Calculated properties

## hexagonal Sc4PbC2Bi [P-6m2]
r2SCAN meta-GGA results
Im ε_inter at ħω = 3 eV: 10
Im ε_inter at ħω = 5 eV: 8.3